Calculated properties

crystal  symmetry  method  nearest neighbours (W–O) [Å]  nearest neighbours (Y–O) [Å]  nearest neighbours (Ag–O) [Å]
YAgW2O8  C2/m  r²SCAN  1.77  2.29  2.32